Calculated properties

We ran r2SCAN+rVV10 on RuO4 on β-Si3N4(0001) with surface coverages of 6.0 OH/nm² and 6.0 NH/nm² (adsorbed without dissociation, 0.67/nm²) (remark: the surface is metastable, as it has a lower form) and found that its adsorbate charge state from Bader charge analysis (net charge, electron gain negative) is -0.02 e and its shift in the local vacuum level above the surface upon adsorption is -0.07 eV.